Calculated properties

Compound; Theory; Result
IrSn2/Si(111); r2SCAN; interface energy 0.38 J/m²
PtP2(100) covered by Ni3Se2(10-11); r2SCAN+rVV10; "shortest distance across 2.17 Å; interface dipole -0.74 eV"